Computed values

| Formula | Symmetry | Method | Volume [Å³/atom] |
|---|---|---|---|
| Ga2Sc3Lu2N7 | I4mm, #107 | DFT-r2SCAN | 12 |